Simulation summary

Within r2SCAN+U, V4MgO10 [P-1] is found to have an average second-order on-site IFC of Mg atoms of 162 N/m, an average second-order on-site IFC of V atoms of 569 N/m and an average second-order on-site IFC of O atoms of 245 N/m.
Within r2SCAN+U, CrCuF6 [R-3] is found to have an average second-order on-site IFC of Cu atoms of 322 N/m, an average second-order on-site IFC of Cr atoms of 435 N/m and an average second-order on-site IFC of F atoms of 137 N/m.
Within r2SCAN+rVV10, ordered MgTe0.2Se0.8 [P3m1] is found to have an average second-order on-site IFC of Mg atoms of 94 N/m, an average second-order on-site IFC of Te atoms of 110 N/m and an average second-order on-site IFC of Se atoms of 106 N/m.
Within DFT-r2SCAN, Ag [Fm-3m] is found to have an average second-order on-site IFC of Ag atoms of 79 N/m.
Within DFT-r2SCAN, trimagnesium dinitride [P6_3/mmc] is found to have an average second-order on-site IFC of Mg atoms of 180 N/m and an average second-order on-site IFC of N atoms of 202 N/m.
ULiN2 [I4_1/amd] was studied in DFT-r2SCAN, where its average second-order on-site IFC of Li atoms equals 47 N/m, its average second-order on-site IFC of U atoms equals 384 N/m and its average second-order on-site IFC of N atoms equals 146 N/m.
Within DFT-r2SCAN, InScBi2O6 [R3] is found to have an average second-order on-site IFC of Bi atoms of 182 N/m, an average second-order on-site IFC of Sc atoms of 241 N/m, an average second-order on-site IFC of In atoms of 267 N/m and an average second-order on-site IFC of O atoms of 150 N/m.
Within DFT-r2SCAN, LaBa2F6 [Immm] is found to have an average second-order on-site IFC of Ba atoms of 95 N/m, an average second-order on-site IFC of La atoms of 166 N/m and an average second-order on-site IFC of F atoms of 59 N/m.